First-principles data

compound & case & functional & remark & result \\
\hline
gas-phase electron-impact dissociative ionization e + FeCl₂(CO)₃ → FeCl(CO)₃⁺ + Cl + 2e & - & PBE0-D3(BJ)//ωB97X-D3(BJ) & not checked against measurements; a ground state's spin is unsure & 0 K thermochemical threshold energy 10.45 eV \\
GaN (wurtzite), Y content 16.7% of cation sites & zero external stress, random alloy modelled by one Ga₄₀Y₈N₄₈ SQS, no domain walls & LDA & not checked against measurements & piezoelectric modulus e33 1.43 C/m2; piezoelectric modulus e31 -0.62 C/m2; piezoelectric modulus e15 -0.37 C/m2; clamped-film piezoelectric coefficient e31,f -1.21 C/m2 \\
gas-phase reaction Co(acac)(cod) + H2 → CoH(cod) + Hacac & acac: acetylacetonato, cod: 1,5-cyclooctadiene & transition-state theory on r2SCAN-D4//PBE0-D3(BJ) & not checked against measurements; the saddle lies below the separated products; a ground state's spin is unsure; oxidative addition wasn't searched & decadic logarithm of the rate per molecule (s⁻¹) at T = 200 °C with 100 Pa of the co-reactant -10.2; decadic logarithm of the rate per molecule (s⁻¹) at T = 300 °C with 100 Pa of the co-reactant -6.5; decadic logarithm of the rate per molecule (s⁻¹) at T = 400 °C with 100 Pa of the co-reactant -3.9 \\
gaseous C2F3 & name: trifluorovinyl radical & ωB97M-V//ωB97X-D3(BJ) & - & anion relaxation energy (E_relaxed − E_neutral geometry) -0.75 eV \\